DD-PBE0 on HSE06 geometries run on 4H-SiC (space group P63mc), P on C's site next to Sc on Si's site, 4H polytype, charge +1, spin 1/2, on the quasi-cubic site of C and the quasi-cubic site of Si, about Cs symmetry, nucleus: Si with 4 C at 1.86 to 1.88 Å, 1.86 Å from the atom with the most spin, mean of 2 alike finished: site spin magnetisation (Voronoi-cell integration) = 0.002 electrons
DD-PBE0 on HSE06 geometries run on monoclinic HfO2 (space group P21/c), Nb on Hf's site next to interstitial F, charge -2, spin 1, about C1 symmetry, nucleus: Hf with 7 O at 2.01 to 2.27 Å, 3.37 Å from the atom with the most spin finished: site spin magnetisation (Voronoi-cell integration) = 0.006 electrons